PBEsol run on WGe2(110) in I4/mmm, 7.0 Å thick finished: surface energy = 1.92 J m⁻²